Computed values

1. zinc-blende Si0.5Ge0.5, H–O complex (H_{i}–O_{i}), an ordered alloy, charge 0, spin 1/2, about Cs symmetry, nucleus: O with 1 Si at 1.63 Å and 1 Ge at 1.85 Å, part of the defect, 2.6 Å from the atom with the most spin: PBEsol on HSE06 geometries (remark: this charge is never the stable one) isotropic hyperfine parameter a for ¹⁷O -61.7 MHz, uniaxial hyperfine constant b of the oxygen-17 nucleus (A∥ = a + 2b) -1.98 MHz, spin density integrated over the atom's Voronoi cell 0.036 electrons
2. amorphous SiO2 after drying, with 1.4 free OH/nm² and exposed, strained Si centers, surface Si atom (bonded to 4 O, and to O of the adsorbate; 1.0 Å below the adsorbate-free surface's top heavy atom) beside intact adsorbed AlMe2(OiPr), 0.69 nm⁻² coverage: r2SCAN ΔSCF on r2SCAN+rVV10 geometries (remark: its lab check passed, but had no case like this; one small patch, and a learned potential made the glass; the surface is metastable, as it has a lower form; at best metastable, as a reacted form is lower) Si 2p3/2 XPS peak position on a binding-energy scale zeroed at the adsorbate-free surface's vacuum level and calibrated with one measured line 109.04 eV, Si 2p3/2 core-level shift with respect to the substrate line 0.23 eV, initial-state component of the Si 2p3/2 binding energy shift with respect to the substrate line 0.47 eV, final-state contribution to the Si 2p3/2 core-level shift relative to the substrate peak -0.24 eV
3. the reaction Al(CH3)2Cl2* + Ti(CH3)Cl2* → Ti(CH3)2Cl2* + Al(CH3)Cl2* on Al-terminated Al3Ti(110): r2SCAN+rVV10//rev-vdW-DF2 (remark: this method puts whole depositions too far uphill; may include the slab's own magnetism) ΔE of reaction with adsorbates at infinite separation -0.64 eV
4. disilicon dinitride oxide (Si2N2O) (Cmc21), F–N complex (F_{O}–N_{O}), net charge 0 e: DFT-r2SCAN N Bader charge (mean of 2 atoms, 3.7 Å from defect centre) -2.30 e, N Bader charge (mean of 2 atoms, 3.8 Å from defect centre) -2.31 e